DFT results

| Compound | Space group | Functional | Elastic constant (C11) [GPa] | Elastic constant (C12) [GPa] | Elastic constant (C13) [GPa] | Elastic constant (C22) [GPa] | Elastic constant (C23) [GPa] | Elastic constant (C33) [GPa] |
|---|---|---|---|---|---|---|---|---|
| ZrVW | Imma | DFT-r2SCAN | 293 | 131 | 155 | 223 | 141 | 232 |